Simulation summary

Task: estimate the PBEsol on HSE06 geometries result for a tin-for-lanthanum substitution in hexagonal La2O3 (charge -2, spin 1/2, about C1 symmetry, nucleus: La with 7 O at 2.34 to 3.05 Å, 3.67 Å from the atom with the most spin) (remark: this charge is never the stable one; the isotropic part lacks core polarization).
Answer: isotropic ¹³⁹La hyperfine coupling a 29.7 MHz and axial ¹³⁹La hyperfine coupling b (A∥ = a + 2b) 5.08 MHz